Calculated properties

Fe on Ga's site next to interstitial H in wurtzite GaN in P63mc (charge +1, C3v symmetry) was studied in PBEsol at r2SCAN's lattice, where its bond length H-N (at the defect) equals 1.033 Å.